First-principles data

GaN(0001) after 3.8 HCl per nm² adsorb on a surface having three Ga–OH and one Ga–H2O per four top-layer Ga atoms, 1.05 nm² surface cell | HSE06//r²SCAN+rVV10 (remark: a rebuilt layer, which a real surface needn't reach; the polar slab has an unscreened field; the starting surface has a lower form) | valence band edge of the top half of the slab, referenced to the vacuum level -7.53 eV | CBM of the slab's upper half vs. vacuum -3.17 eV